DFT results

Formula, System, Functional, Remark, Isotropic ¹¹⁹Sn hyperfine coupling a [MHz], Axial ¹¹⁹Sn hyperfine coupling b (A∥ = a + 2b) [MHz]
rutile stannic oxide, "titanium-on-tin substitution (Ti_Sn), charge +1, spin 1/2, about C2v symmetry, nucleus: Sn with 6 O at 2.05 to 2.09 Å, 4.83 Å from the atom with the most spin, mean of 4 alike", HSE06, the isotropic part lacks core polarization, 13.5, -0.68